Calculated properties

formula; case; theory; remark; result
amorphous mixed oxide of indium, gallium and zinc in the atomic proportions 2:2:1; O atom (bonded to 2 Ga and 1 Zn at 1.86 to 2.01 Å) (the lower in coupling of 2 such), quenched sample no. 1, free of defects; r2SCAN; "such values missed their lab check; a learned potential made the glass"; "¹⁷O quadrupole coupling constant (C_Q) 5.32 MHz; ηQ 0.46"
amorphous InGaZnO4 of low density (5.53 g/cm³); O atom (bonded to 2 In and 2 Zn at 1.97 to 2.21 Å), defect-free, quenched sample 3; r2SCAN; "such values missed their lab check; a learned potential made the glass"; "¹⁷O quadrupole coupling constant (C_Q) -1.26 MHz; ηQ 0.59"
amorphous In-Ga-Zn oxide (In:Ga:Zn = 5:1:6); O atom (bonded to 1 In, 1 Ga and 1 Zn at 1.84 to 2.05 Å), defect-free, quenched sample 3; HSE06 on r2SCAN geometries; "such values missed their lab check; a learned potential made the glass"; ¹⁷O quadrupole coupling constant (C_Q) 4.91 MHz
amorphous In-Ga mixed oxide with a molar In-to-Ga ratio of 3:1; "O atom (bonded to 3 In and 1 Ga; 2.70 Å from the defect) at interstitial H (charge -1; as H on metal; nearest metals In at 1.9 Å, In at 2.0 Å, Ga at 3.0 Å, In at 3.1 Å and In at 3.4 Å)"; HSE06 on r2SCAN geometries; "such values missed their lab check; a learned potential made the glass; usually not the lowest form at this charge; includes a lasting rearrangement of the glass"; ¹⁷O quadrupole coupling constant (C_Q) -2.47 MHz